DFT results

SrHfO3 [I4/mcm], on the lattice of SrTiO3 by DFT (PBEsol) => lowest zone-center optical phonon frequency (negative if imaginary) -121.2 cm-1, average high-frequency dielectric constant 4.498, static refractive index n(0) averaged over directions 2.121, birefringence (ne − no) 0.053
monoclinic Sn3Cd2ZnV [C2/m, #12] by DFT (PBEsol) (remark: not the ground state) => lowest zone-center optical phonon frequency (negative if imaginary) -65.44 cm-1
triclinic C12H4F4Br2O2 [P-1, #2] by PET-MAD-S 1.6+D3(BJ) (machine-learned potential) => lowest zone-center optical phonon frequency (negative if imaginary) 37.24 cm-1
Sc6Ni2Ru3 [Immm] by SevenNet-l3i5 (machine-learned potential) => lowest zone-center optical phonon frequency (negative if imaginary) 40.52 cm-1
tetragonal Fe6CoCr [I4/mmm, #139] by DFT (r2SCAN) (remark: doubtful) => lowest zone-center optical phonon frequency (negative if imaginary) 188.6 cm-1
trigonal Gd2S2Te [P-3m1, #164] by PET-OMat-S (machine-learned potential) => lowest zone-center optical phonon frequency (negative if imaginary) 64.99 cm-1
tetragonal AlGaSrS4 [P4/nbm, #125] by PET-OMat-S (machine-learned potential) => lowest zone-center optical phonon frequency (negative if imaginary) 55.22 cm-1
HgZnSSe [R3m] by PET-OMAD-S (machine-learned potential) => lowest zone-center optical phonon frequency (negative if imaginary) 18.90 cm-1
triclinic C18H10F2N2O4 [P-1, #2], pressure: 1 GPa by r²SCAN+D3(BJ) => lowest zone-center optical phonon frequency (negative if imaginary) 67.58 cm-1
tetragonal AlCo4Ti5 [P4/mmm, #123] by PET-OMat-S (machine-learned potential) => lowest zone-center optical phonon frequency (negative if imaginary) 64.54 cm-1
triclinic ordered Cd0.5Hg0.5Te0.75S0.25 [P1, #1] by DFT (PBEsol) (remark: doubtful: it relaxed to a cell whose proportions differ from the given one's by over 8%) => lowest zone-center optical phonon frequency (negative if imaginary) 24.61 cm-1
orthorhombic SnHg2STeSe [Cmcm, #63] by PET-OMat-S (machine-learned potential) => lowest zone-center optical phonon frequency (negative if imaginary) -87.21 cm-1
C10H2CuF12O4 [P-1], at 4 GPa by rVV10 => lowest zone-center optical phonon frequency (negative if imaginary) 49.12 cm-1
tetragonal NiAu5P [P4/mmm, #123] by PET-OMat-S (machine-learned potential) => lowest zone-center optical phonon frequency (negative if imaginary) 44.26 cm-1
tetragonal AlNaTe2 [I-42d, #122] by optPBE-vdW => lowest zone-center optical phonon frequency (negative if imaginary) 38.25 cm-1
monoclinic Ga3Ru2La3 [C2/m, #12] by PET-OMat-S (machine-learned potential) => lowest zone-center optical phonon frequency (negative if imaginary) 12.95 cm-1
CsHgTlCl6 [P312] by DFT (PBEsol) => lowest zone-center optical phonon frequency (negative if imaginary) 31.27 cm-1
monoclinic ordered Mg0.5Zn0.5MoO4 [P2, #3] by CHGNet 0.3.0 (machine-learned potential) => lowest zone-center optical phonon frequency (negative if imaginary) 69.35 cm-1
rhombohedral PdPt2RhSc4 [R-3m, #166] by MACE-MPA-0 (machine-learned potential) => lowest zone-center optical phonon frequency (negative if imaginary) 61.24 cm-1
tetragonal CdAu2SiSe4 [I-42m, #121] by DFT (PBEsol) => lowest zone-center optical phonon frequency (negative if imaginary) -25.60 cm-1
tetragonal YLaCu2S4 [I-4m2, #119] by DFT (PBEsol) => lowest zone-center optical phonon frequency (negative if imaginary) -143.8 cm-1
ScSbSe3, isolated sheet, +1.6% equibiaxial in-plane strain by DFT (PBEsol) => lowest zone-center optical phonon frequency (negative if imaginary) 57.09 cm-1
tetragonal ReTi8 [I4/mmm, #139] by PET-OMat-S (machine-learned potential) => lowest zone-center optical phonon frequency (negative if imaginary) -93.37 cm-1
orthorhombic Bi2Sr2S7 [Imma, #74] by SevenNet-0 (machine-learned potential) => lowest zone-center optical phonon frequency (negative if imaginary) -159.5 cm-1
rhombohedral HgFeLa2O6 [R-3, #148] by PET-OMat-S (machine-learned potential) => lowest zone-center optical phonon frequency (negative if imaginary) 94.87 cm-1
orthorhombic Al3Rh4Mg [Cmmm, #65] by PET-OMAD-S (machine-learned potential) => lowest zone-center optical phonon frequency (negative if imaginary) 137.8 cm-1
rhombohedral Cu3KRb2Sb2 [R-3m, #166] by MACE-MPA-0 (machine-learned potential) => lowest zone-center optical phonon frequency (negative if imaginary) -52.19 cm-1
hexagonal Ni3TaGe2 [P63/mmc, #194] by PET-OMat-S (machine-learned potential) => lowest zone-center optical phonon frequency (negative if imaginary) 45.07 cm-1
Co3PtNi2 [I41/amd] by EAM (force field) => lowest zone-center optical phonon frequency (negative if imaginary) 75.25 cm-1
orthorhombic CO2 [Pbcn, #60], pressure: 4 GPa by HSE06+D3 => lowest zone-center optical phonon frequency (negative if imaginary) -43.37 cm-1
monoclinic BiLa4SbSe2 [P2/m, #10] by DFT (r2SCAN) => lowest zone-center optical phonon frequency (negative if imaginary) 60.22 cm-1
tetragonal Pt6NiFe [I4/mmm, #139] by SevenNet-0 (machine-learned potential) => lowest zone-center optical phonon frequency (negative if imaginary) 35.54 cm-1